Computed values

| formula | functional | remark | result |
|---|---|---|---|
| Ti3Rh5/ZnO(10-10) Schottky contact | r²SCAN | - | energy per unit interface area 0.20 J/m² |
| P4/mmm MnGa(101) on R-3m PtCoO2(01-12) | r²SCAN+rVV10 | - | work of separation per unit area 2.35 J/m²; shortest distance across the interface 1.93 angstrom; contact potential difference V_CPD -0.48 eV |
| bcc V(110) grown on rhombohedral Ca2Pt3O8(0001) | r²SCAN+rVV10 | this method failed a lab check: work of separation | work of separation per unit area 6.84 J/m² |
| tetragonal AlInP2(100) [zincblende (110)]/trigonal SrMg2As2(0001) heterostructure | r²SCAN+rVV10 with HSE06 band edges | - | band offset VBM(AlInP2) − VBM(SrMg2As2) -0.18 eV; band offset CBM(AlInP2) − CBM(SrMg2As2) 0.15 eV |